{"compound": "amorphous Zr2Al2O7", "system": "reaction Al-O + H2O → Al-OH + H-O of one molecule with one Al-O bond, mean over 3 typical bonds", "method": "r2SCAN on r2SCAN+rVV10 geometries", "remark": "the same calculation in r2SCAN+rVV10 missed its lab check on reaction energies; a learned potential made the glass; the search is unsure in glasses with a metal; many such bonds gave no path; at some sites the attacked bond doesn't fully break", "overall reaction energy from the free gas molecule and guest-free glass to the product (negative if downhill) [eV]": 0.90}
{"compound": "β-Si3N4(0001) with 6.0 NH2/nm² and 6.0 NH/nm²", "system": "band of the Si-C stretch of CH3 bonded to Si (mixed with the skeletal bend at Si bonded to C and three N; rock of CH3 bonded to Si; the lower in wavenumber of 2 such; one mode per cell) at the reacting site after the step N-H* + SiMe2(NMe2)2 → N-SiMe(NMe2)2* + CH4, A_cell = 1.5 nm²", "method": "rev-vdW-DF2", "remark": "the product may have lower forms", "average interatomic distance in the bonds that stretch [angstrom]": 1.881}
{"compound": "amorphous Al2O3 with 7.2 OH per nm²", "system": "reaction [CHO2]* + MoCl5 → Cl* + [CHO2]MoCl4* at a full inhibitor layer of HCOOH (bound by HCOOH + OH* → CHO2* + H2O; 4.5 per nm²), 1.11 nm² cell, gas at 10 Pa", "method": "transition-state theory on HSE06-D3(BJ)//r2SCAN+rVV10", "remark": "not checked against measurements; an unconfirmed saddle; one patch of a glass that a learned potential made; the slab has a lower form; with estimated vibrations", "log10[k(400 °C)/s⁻¹] for the adsorbed precursor state reacting": 3.1}
{"compound": "aqueous cleavage of the Si-O bond of SiF2-O in the ring SiF2O(SiH2O)2 (a cluster model of strained SiO2) by acid hydrolysis with H3O⁺", "system": "extra explicit waters: 3, etchant: 1 M, mechanism: associative", "method": "ωB97M-V/C-PCM//B3LYP-D4", "remark": "this method missed its lab check; probably too high, as the hydronium must stay beside the bond", "activation free energy at 25 °C (largest rise from the reactants or any earlier minimum) [kJ mol⁻¹]": 81.3, "lg(k/s⁻¹) per bond from Eyring theory at 25 °C and c(etchant) = 1 mol/L": -1.5}
{"compound": "MeSH adsorbed on bare RuAl(110)", "system": "coverage 1.00 per nm², intact", "method": "r2SCAN+rVV10", "remark": "at best metastable, as a reacted form is lower in r2SCAN+rVV10", "surface distortion energy [eV]": 0.21, "ΔE_def of the adsorbate [eV]": 0.03, "interaction energy of the strained adsorbate and surface in the distortion/interaction analysis [eV]": -1.98, "adsorption energy contribution from nonlocal vdW correlation [eV]": -0.29, "ΔZPVE upon adsorption [eV]": 0.06, "highest-frequency harmonic mode of the adsorbate [cm⁻¹]": 3143}
{"compound": "H–Ca pair (neutral atoms, isolated)", "system": "ΔE = E_pair − ΣE_atom, lowest electronic state identified", "method": "scalar-relativistic MP2", "remark": "not checked against measurements", "interaction energy at a separation of 1.3 Å [eV]": 1.744, "interaction energy at a separation of 1.4 Å [eV]": 0.583, "interaction energy at a separation of 1.5 Å [eV]": -0.254}
{"compound": "amorphous InGaZnO4 with 6.9 OH groups/nm²", "system": "Zr atom (in C6H17N2OZr; bonded to 2 N and O, and to 2 O of the surface) of the adsorbed product of the step O-Zr(NEtMe)3* + H2O → O-Zr(NEtMe)2(OH)* + HNEtMe (earlier: Zr(NEtMe)4 binds at O-H and loses NEtMe as HNEtMe), adsorbate coverage of 0.86 per nm²", "method": "r2SCAN on r2SCAN+rVV10 geometries", "remark": "one small patch, and a learned potential made the glass; the surface is metastable, as it has a lower form; the product may have lower forms", "Bader atomic charge q(Zr) in the electronic ground state [e]": 2.51, "QTAIM charge of Zr in the presence of the core hole, including the hole's charge [e]": 2.50, "Bader electrons gained by the adsorbate upon core-hole creation (overestimates the charge transfer)": 0.48}
{"compound": "Ge", "space_group": "Fd-3m", "system": "recoiling Ge atom, bonded to 4 Ge, 144-atom cell at 0 K, kicked about 3° off [100], 52° from pointing at a bonded neighbour, on a line that passes 1.9 Å from the Ge atom 1.5 Å ahead", "method": "r2SCAN molecular dynamics", "peak kinetic energy of the most energetic secondary recoil for a primary recoil of 17.2 eV [eV]": 2.8}
{"compound": "gas-phase reaction SbMe2 → SbMe + Me", "method": "PBE0-D3(BJ)", "bond dissociation enthalpy at 298 K [kJ mol⁻¹]": 222.4, "ΔS(298 K, 1 bar) for the reaction [J/(mol K)]": 137}
{"compound": "reaction SiH2Cl2* → SiH2Cl* + Cl* on Si-terminated CoSi2(111) precovered with 6.3 CH2CHCH2 per nm²", "system": "lateral cell area: 1.12 nm²", "method": "r2SCAN+rVV10//rev-vdW-DF2", "remark": "not checked against measurements; the surface itself rearranges; the layer rearranges into a higher form than its reference, and a lower one may exist; the search may have missed a lower arrangement of the layer", "reaction energy E_rxn, non-interacting separate adsorbates [eV]": 0.86}
{"compound": "gaseous Mn(MeCp)(CO)2", "system": "name: dicarbonyl(methylcyclopentadienyl)manganese", "method": "ωB97M-V//ωB97X-D3(BJ)", "remark": "a ground state's spin is unsure", "adiabatic ionization energy [eV]": 6.45}
{"compound": "bimolecular gas-phase exchange TiI4 + Al(CH3)3 → Ti(CH3)I3 + Al(CH3)2I", "method": "transition-state theory with Eckart tunneling on r2SCAN-D4//ωB97X-D3(BJ)", "remark": "not checked against measurements; one step's saddle wasn't found in DFT; overstated, as the saddle lies below the reactants", "log₁₀[k∞(100 °C)/(cm³ molec⁻¹ s⁻¹)]": -15.6, "log₁₀[k∞(200 °C)/(cm³ molec⁻¹ s⁻¹)]": -15.3, "log₁₀[k∞(300 °C)/(cm³ molec⁻¹ s⁻¹)]": -15.1, "log₁₀[k∞(400 °C)/(cm³ molec⁻¹ s⁻¹)]": -14.9}
{"compound": "hydroxylated monoclinic HfO2(-111), with 2.3 terminal OH and 2.3 bridging OH per nm²", "system": "N atom (in C9H24HfN3O3; bonded to 2 C and Hf) of the adsorbed product of the step O-Hf(NEtMe)3* + O3 → O-Hf(NEtMe)2(NMeCHMe-OOOH)* (earlier: Hf(NEtMe)4 binds at O-H and loses NEtMe as HNEtMe), coverage 0.76 per nm²", "method": "HSE06 ΔSCF on r2SCAN+rVV10 geometries", "remark": "not checked against measurements; the product may have lower forms", "XPS chemical shift of N 1s referenced to N bonded to 2 C and one Hf in TEMAHf vapor [eV]": -0.09}
{"compound": "formation of [Ba(H3SiO4)(H2O)7]⁺ from [Ba(H2O)9]²⁺ and H3SiO4⁻ with release of 2 H2O in aqueous solution", "system": "ligand, in any protonation state: silicate", "method": "ωB97M-V/SMD//B3LYP-D4 with no outer waters", "remark": "this method missed its lab check; the method's mean absolute error on like measurements is 8.1 log units", "log10 K_assoc at T = 25 °C": 4.0, "standard Gibbs free energy of reaction at 25 °C [kJ mol⁻¹]": -23.0}
{"compound": "amorphous oxide with a metal composition of In:Ga:Zn = 1:3:6", "system": "O atom (bonded to 1 In, 1 Ga and 1 Zn; 2.75 Å from the defect) at interstitial H (charge -1; as H on metal; nearest metals Ga at 1.6 Å, In at 2.4 Å, Zn at 2.9 Å, Ga at 2.9 Å and Ga at 3.0 Å)", "method": "LAK on r2SCAN geometries", "remark": "such values missed their lab check; a learned potential made the glass; usually not the lowest form at this charge", "¹⁷O quadrupole coupling constant (C_Q) [MHz]": 4.84}
{"compound": "Sn at the coincidence interface of Cu(111) with O-terminated α-quartz SiO2(0001)", "system": "one solute atom per 0.66 nm², matched at 4:1 surface cells, rotated by 0°, SiO2 strained by 2.8% and 2.8%", "method": "r2SCAN meta-GGA", "remark": "not checked against measurements; an idealized interface, with no sites tried inside the SiO2; the conductor would break within itself first; the bare oxygen-rich face may have a lower form", "free-surface segregation energy of a substitutional solute in copper, segregated to the Cu fracture surface (negative if bound) [eV]": -1.72}
{"compound": "AlN", "system": "Al(N), charge +1, spin 3/2, about C3v symmetry, nucleus: N with 4 Al at 1.86 to 1.91 Å, 3.19 Å from the atom with the most spin, mean of 6 alike", "method": "DD-PBE0 on HSE06 geometries", "remark": "the sign means little, as η is near 1", "quadrupolar coupling constant CQ for nitrogen-14 [MHz]": -0.34}
{"compound": "Si dangling bond (backed by two N and one O) near the interface of SiO2 on Si3N4", "system": "0.7 Å into the amorphous Si3N4 from interface 2, total charge 0, reaction: Si-H → bare Si + H on a nearby anion", "method": "r2SCAN meta-GGA", "remark": "one path at one site in one model; more than one step, with one saddle converged; only H's modes are counted; not checked against measurements", "ZPE correction to Ea,fwd with ordinary hydrogen (protium) [eV]": -0.086, "forward-barrier shift from zero-point motion with deuterium [eV]": -0.061, "zero-point shift of the backward barrier, protium [eV]": -0.140, "change in reverse barrier height due to zero-point energy, D case [eV]": -0.099, "zero-point energy of the products minus that of the reactants, with hydrogen [eV]": 0.054, "difference in zero-point energy between products and reactants, with deuterium [eV]": 0.038}
{"compound": "rearranged form of hydroxylated hexagonal La2O3(0001), with OH, after replacing 7.5 OH per nm² by F", "system": "removal of one surface atom as LaF3(g), 1.20 nm² cell", "method": "r2SCAN+rVV10", "remark": "not checked against measurements; an upper bound", "removal energy of the most easily removed site found, with surface species providing any ligands [eV]": 7.02}
{"compound": "As dangling bond (backed by one Al, one Ga and one In) with added F near the interface of Al2O3 on As-terminated In0.5Ga0.5As(001)", "system": "in the In0.5Ga0.5As layer, 0.8 Å from its lower arsenic-terminated (001) boundary with Al2O3 (interface 2)", "method": "HSE06 hybrid DFT", "remark": "one site in one model; the defect moves or rebonds away from this site; the site was built around H, so may be tight; a lower structure may be missing; the passivant doesn't stay bonded at the defect; not checked against measurements", "binding energy relative to an isolated F atom (positive if bound) with the Fermi level at the valence band maximum of In0.5Ga0.5As [eV]": 3.56, "energy released on binding a free F atom with the Fermi level in the middle of the In0.5Ga0.5As band gap [eV]": 4.08}
{"compound": "α-quartz SiO2", "space_group": "P3221", "system": "interstitial Si, net spin 0 μB at charge +4 and 1 μB at charge +3, in a metastable form at charge +3", "method": "r2SCAN meta-GGA", "remark": "one charge is never the lowest (negative U); an unsure charge correction; the carrier changes its orbital on the way; one vibration describes it poorly; such barriers missed their lab check, and real ones can be far lower", "height of the crossing point above the initial-state minimum in the configuration coordinate diagram, hole capture at q = +3 [eV]": 0.18}
{"compound": "free-standing (100) slab of polar orthorhombic (Pca21) ZrO2 with 6 cation layers", "system": "polar axis: c, adsorbed HCl: 2 per face, cell area: 26 Å²", "method": "r2SCAN+rVV10", "remark": "not checked against measurements; sensitive to the arrangement of H; the k-mesh can miss a band edge", "EA (bulk band edge, mean of both faces) [eV]": 4.45}
{"compound": "B-doped layered hexagonal GaN (16.7% of cation sites, layers held flat)", "system": "wz (0001) in-plane lattice, ε∥ = +3%, 1 SQS, Ga40B8N48", "method": "r2SCAN+rVV10", "effective coordination of Ga atoms": 3.5, "mean bond length of gallium atoms [angstrom]": 1.920, "effective coordination of B atoms": 2.8, "mean bond length of boron atoms [angstrom]": 1.487, "effective coordination of N atoms": 2.6, "mean bond length of nitrogen atoms [angstrom]": 1.745}
{"compound": "non-polar orthorhombic (Pbcn) HfO2 with Al on 12.5% of the cation sites and compensating vacancies on 3.12% of the O sites, with the dopants filling adjacent cation planes in turn, normal to the polar phase's c axis", "system": "fully relaxed Hf28Al4O62 supercell", "method": "r2SCAN+rVV10", "average Bader charge of Al [e]": 2.59, "average Bader charge of Hf [e]": 2.73, "average Bader charge of O [e]": -1.40}
{"compound": "SiO2 on the {0001} faces of 4H-SiC (structural model 3)", "system": "Si atom (bonded to 1 O at 1.66 Å and 3 C at 1.88 to 1.90 Å; 0.6 Å into the 4H-SiC from the interface at the Si face (0001) of 4H-SiC) in a stack", "method": "HSE06 hybrid DFT", "remark": "one small model of the interface", "ground-state intrinsic atomic orbital (IAO) charge on the silicon atom [e]": 1.27}
{"compound": "Si2H6* dissociation into SiH3SiH2* and H* on the Si-terminated (112) surface of tetragonal MoSi2 with 19.4 preadsorbed Mo atoms per nm²", "system": "lateral cell area: 1.24 nm²", "method": "rev-vdW-DF2", "remark": "not checked against measurements; the surface itself rearranges; the layer rearranges into a lower form than its reference; an adsorbed state may be short-lived; it may split as it lands; a pose with a barely broken bond is lower", "reaction energy E_rxn, non-interacting separate adsorbates [eV]": -0.93}
{"compound": "glassy Zn2SiO4", "system": "reaction Si-O + HF → Si-F + H-O of one molecule with one Si-O bond, for cleavage of one typical Si–O bond of length 1.63 Å, Si center bound to 4 O, departing O bound to 1 Si and 2 Zn, angles at O of 122° and 129° to the bond", "method": "transition-state theory on r2SCAN+rVV10", "remark": "not checked against measurements; a learned potential made the glass; other bonds change too; the molecule is no longer intact at the start; rough, as the saddle's unstable mode wasn't resolved; a higher saddle may lie on the way; no tunnelling or back reaction", "log10 prefactor (s⁻¹, incl. ZPE term, 25 °C)": 12.7, "log10 prefactor (s⁻¹, incl. ZPE term, 400 °C)": 12.7, "log10 prefactor (s⁻¹, incl. ZPE term, 900 °C)": 12.8}
{"compound": "gas-phase dissociative ionization e⁻ + Si(OH)(OMe)3 → Si(OMe)3⁺ + OH + 2 e⁻", "method": "ωB97M-V//ωB97X-D3(BJ)", "remark": "not checked against measurements", "thermochemical threshold Eth(0 K) [eV]": 11.89}
{"compound": "LiCu2Si", "space_group": "Fm-3m", "system": "r2SCAN-relaxed structure", "method": "LAK + Boltzmann transport with a constant relaxation time", "remark": "the same calculation in r2SCAN missed its lab check on Hall coefficients for a constant mean free path", "ordinary Hall coefficient for ωcτ ≪ 1 at 295 K (RH < 0 for electrons) [×10⁻¹⁰ m³/C]": 1.37}
{"compound": "aqueous [Ru(C3H4N2)(OH)(H2O)4]⁺", "system": "octahedral, singlet, ligand bound by 1 ring N, protonated at ring N; ligand, in any protonation state: pyrazole", "method": "ωB97M-V/SMD//B3LYP-D4 with no outer waters", "IAO partial charge of Ru [e]": 0.87, "intrinsic atomic orbital charge on the pyrazole ligand [e]": 0.17, "⟨q_IAO⟩ of the H₂O ligands [e]": 0.15, "hydroxo ligand charge q(OH) from IAO population analysis [e]": -0.65, "most positive H atomic charge (IAO) [e]": 0.432}
{"compound": "bare TiN(100)", "system": "reaction MoOF4 → MoOF3* + F* at a full inhibitor layer of acetylacetone (enol) (bound by Hacac → C5H7O2* + ½ H2; 3.4 per nm²), less one molecule per cell,, 1.78 nm² cell, gas at 10 Pa", "method": "transition-state theory on r2SCAN+rVV10", "remark": "not checked against measurements; its electronic state is in doubt; with estimated vibrations", "log10 of the site-normalized net reaction rate in s⁻¹ at 250 °C, with competing channels neglected": 4.2, "log10 of the site-normalized net reaction rate in s⁻¹ at 400 °C, with competing channels neglected": 4.2, "log10 of the site-normalized net reaction rate in s⁻¹ at 550 °C, with competing channels neglected": 4.1}
{"compound": "reaction Ru(tmm)(CO)3* → Ru(CH2C(CH)CH2)(CO)3* + H* on Ru(0001) precovered with 7.5 H per nm²", "system": "1.59 nm² cell, tmm: trimethylenemethane", "method": "optB88-vdW//rev-vdW-DF2", "remark": "the same calculation in rev-vdW-DF2 missed its lab check on clean surfaces' barriers", "Ea,app (from the gas-phase reactant) [eV]": -2.59, "change in transition-state energy from the clean surface, with both energies relative to the gas [eV]": 0.14}